Computed values

W3S2Se2Te2 [P3m1, no. 156], P3m1 ordering, 8% unlike pairs | HSE06+D3(BJ) (remark: doubtful: it includes the strain energy of another functional's geometry) | energy difference ΔE with respect to the P3m1 arrangement having 0% dissimilar-atom pairs -11.50 meV atom⁻¹
V3WSi2C6 [P3m1, no. 156], P3m1 ordering, 17% unlike pairs | rMS-RPBEl (remark: doubtful: it includes the strain energy of another functional's geometry) | energy difference ΔE with respect to the P3m1 arrangement having 0% dissimilar-atom pairs -10.17 meV atom⁻¹
Rb2SnPbAsBi [P3m1, no. 156], P3m1 ordering, 50% unlike pairs | DFT (r2SCAN) | energy difference ΔE with respect to the P3m1 arrangement having 0% dissimilar-atom pairs 4.018 meV atom⁻¹